Calculated properties

NiCoSe4 (space group P2/m) by r²SCAN+rVV10 -> average Bader charge of Ni 0.47 e, average Bader charge of Co 0.54 e, average Bader charge of Se -0.25 e